DFT results

[GGA-PBEsol] copper aluminum selenide (CuAl2Se4) [P-42m], neutral Se-site vacancy, 28-atom supercell, referenced to the pure elements: E_form = 1.67 eV
[GGA-PBEsol] SiP2O7 [P21/c], neutral O-site vacancy (site 2 of 4), 40-atom supercell, referenced to the pure elements: E_form = 4.47 eV
[r2SCAN+D3(BJ)] UH2O4 [Cmce], neutral O interstitial, 56-atom cell, from the pure elements: E_form = 1.40 eV
[GGA-PBEsol] Ta-Rh compound Ta5Rh [Cmmm], neutral Rh on the Ta site (next to 2 Rh and 12 Ta), 36-atom supercell, Ta-rich conditions: E_form = 0.82 eV
[r2SCAN+D3(BJ)] palladium tin selenide (PdSnSe4) [C2/m], neutral Se-site vacancy (next to 1 Pd and 2 Sn), 36-atom supercell, referenced to the pure elements: E_form = 1.54 eV
[BLYP] Nb5Pt3O [P63/mcm], neutral O vacancy, 36-atom cell, from the pure elements (remark: doubtful: it includes the strain energy of another functional's geometry): E_form = 4.01 eV
[GGA-PBEsol] Mn-Ni-Zn compound MnNi2Zn [P4/mmm], neutral Mn-site vacancy, 32-atom supercell, referenced to the pure elements (remark: doubtful: it relaxed to a cell whose proportions differ from the given one's by over 8%): E_form = 1.34 eV
[PET-MAD-S 1.6+D3(BJ) (machine-learned potential)] In4GaB2As7 [Imm2], neutral As-site vacancy (next to 4 In), 28-atom supercell, referenced to the pure elements: E_form = 1.67 eV
[r2SCAN+SOC] Ba-Rh-Pt-In compound BaRhPtIn2 [P4/nmm], neutral Pt-site vacancy, 30-atom supercell, referenced to the pure elements (remark: doubtful: it includes the strain energy of another functional's geometry): E_form = 1.75 eV
[HSE] InAlAsSb [Pmmn], neutral In-on-As antisite, 32-atom cell, from the pure elements (remark: doubtful: it includes the strain energy of another functional's geometry): E_form = 0.07 eV
[HSE] W2Mo2STe7 [P1], neutral H interstitial, 24-atom supercell, referenced to the pure elements (remark: doubtful: it includes the strain energy of another functional's geometry): E_form = 0.82 eV
[r2SCAN+SOC] Rh-Cd compound Rh2Cd5 [Pbam], neutral Ar interstitial, 28-atom supercell, Rh-rich conditions (remark: doubtful: it includes the strain energy of another functional's geometry): E_form = 4.17 eV
[HSE] Mo4STe7 [P1], neutral Te-site vacancy (site 7 of 7), 24-atom supercell, referenced to the pure elements (remark: doubtful: it includes the strain energy of another functional's geometry): E_form = 2.83 eV
[GGA-PBEsol] Ta-Nb-Ru compound Ta2NbRu [Fm-3m], neutral Ta-site vacancy, 32-atom supercell, referenced to the pure elements: E_form = 4.15 eV
[AM05] barium molybdenum oxide (BaMoO3) [R-3m], neutral Mo-site vacancy (site 1 of 2), 30-atom supercell, referenced to the pure elements (remark: doubtful: it includes the strain energy of another functional's geometry): E_form = 0.12 eV
[MACE-MPA-0 (machine-learned potential)] SrPt3Si2 [P63/mmc], neutral O interstitial, 36-atom cell, from the pure elements: E_form = -3.72 eV
[optPBE-vdW] Zn13Al2 [R-3m], neutral H interstitial, 30-atom cell, Al-rich (remark: doubtful: it includes the strain energy of another functional's geometry): E_form = 1.62 eV
[HSE] Sc-Ir-Ni-Sn compound Sc3Ir2NiSn3 [P31m], neutral Sc on the Ir site, 27-atom supercell, referenced to the pure elements (remark: doubtful: it includes the strain energy of another functional's geometry): E_form = 2.51 eV
[rVV10] HfTiSe2Te2 [P-3m1], neutral Te vacancy, 54-atom cell, from the pure elements: E_form = 2.56 eV
[PET-OMat-S+D3(BJ) (machine-learned potential)] MgCd4Se2Te3 [Cm], neutral Se-site vacancy (site 2 of 2), 30-atom supercell, referenced to the pure elements: E_form = 2.76 eV
[r²SCAN] scandium iridium bismuth oxide (Sc2IrBiO8) [Cmmm], neutral F interstitial, 24-atom supercell, referenced to the pure elements (remark: not the ground state): E_form = -0.43 eV
[HSE] KBO2 [R-3c], neutral O vacancy (4-fold site), 48-atom cell, from the pure elements: E_form = 5.63 eV
[r²SCAN] lanthanum ruthenium germanide (LaRuGe) [P4/nmm], neutral Ru-site vacancy, 24-atom supercell, referenced to the pure elements: E_form = 1.41 eV
[r²SCAN] hafnium titanium molybdenum nitride (HfTiMo2N2) [Pm], neutral Hf on the Ti site, 24-atom supercell, referenced to the pure elements: E_form = 0.39 eV